RuCu2 (Fm-3m)
functional: PBE
remark: without LO-TO splitting
top zone-centre optical mode: 214 cm^-1